Calculated properties

When orthorhombic EuAg5In in Pnma, orthorhombic is calculated with r2SCAN, the unscreened free-carrier plasma energy ħω_p is 3.16 eV, the minimum Drude plasma frequency over polarization directions is 2.73 eV, the energy of the lowest plasmon mode is 8.65 eV, the LSPR quality factor −ε′/ε″ (λ = 633 nm) is 1.0, the solar absorptance αs (opaque) is 28 % and the light transmittance τv of a 10 nm layer is 31 %.
When orthorhombic Cs2ZnI4 (dicesium zinc tetraiodide) in Pnma, orthorhombic is calculated with r2SCAN+rVV10, the density of states effective mass for electrons is 0.74 m_0, the electron effective density of states (Nc) at 300 K is 1.6e+19 cm⁻³, the energy of the next conduction band above the lowest one is 0.00 eV, the hole effective mass is 1.0 m_0, the m*_DOS,h is 2.0 m_0 and the valence band effective density of states Nv at 300 K is 7.3e+19 cm⁻³.
We ran r2SCAN+rVV10 on rhombohedral RbGeBr3 (rubidium germanium tribromide) in R3m, rhombohedral and found that its dE_g/dP is -540 meV/GPa, its theoretical slope of Eg versus the natural logarithm of volume is 7.53 eV, its theoretical volume deformation potential of the minimum direct band gap is 7.53 eV and its incompressibility K is 13.9 GPa.
We ran r2SCAN on tetragonal TiGa2Al in I-4m2, tetragonal and found that its unscreened free-carrier plasma energy ħω_p is 4.70 eV, its minimum Drude plasma frequency over polarization directions is 4.33 eV, its energy of the lowest plasmon mode is 15.89 eV, its solar absorptance αs (opaque) is 48 %, its light transmittance τv of a 10 nm layer is 17 % and its spectral extent of optical hyperbolicity is 0.00 eV.
When fcc Ca in Fm-3m is calculated with r2SCAN, the rigidity modulus is 9.2 GPa, the elastic modulus is 23.5 GPa, the Poisson ratio is 0.28, the density is 1.54 g cm⁻³, the incompressibility K is 17.9 GPa and the universal anisotropy index A^U is 3.4. In the lab, it shows a shear modulus of 7.85 GPa (348 K), a Young's modulus of 19.6 GPa (α (fcc)), a Poisson's ratio of 0.31 (fcc, polycrystal, derived from measured elastic moduli), a density of 1550 kg/m³ (α fcc, 298 K) and a bulk modulus of 17.16 GPa (298 K).
We ran r2SCAN on BaAu3Ga in I4mm and found that its bulk modulus B is 70 GPa.
We ran r2SCAN on La5In2Sn2 in Cmce and found that its spontaneous magnetization is 0.060 T and its spin polarization of the density of states at the Fermi level is 5 %.
When tetragonal Mn2RuIr9 in P4/mmm, tetragonal is calculated with r2SCAN, the rigidity modulus is 197 GPa, the elastic modulus is 488 GPa, the Poisson ratio is 0.24, the density is 19.2 g cm⁻³, the incompressibility K is 311 GPa and the universal anisotropy index A^U is 0.28.
We ran r2SCAN on cubic Rb3Cd4F12 in Im-3m, cubic and found that its imaginary part of the dielectric constant due to interband transitions at 3 eV is 0.00 and its imaginary part of the dielectric constant due to interband transitions at 5 eV is 0.00.
We ran r2SCAN on orthorhombic Pd7Pt2Bi2 in Imm2, orthorhombic and found that its avg. Bader vol. (Pd) is 16.3 Å³, its avg. Bader vol. (Pt) is 18.1 Å³ and its avg. Bader vol. (Bi) is 20.1 Å³.
When orthorhombic LiTl3Br4 in Pmn2_1, orthorhombic is calculated with r2SCAN+rVV10, the ΔHf is -1.05 eV atom⁻¹.
We ran r2SCAN on cubic Cs2SrNpO6 in Fm-3m, cubic and found that its mean atomic volume is 18.5 Å³ per atom.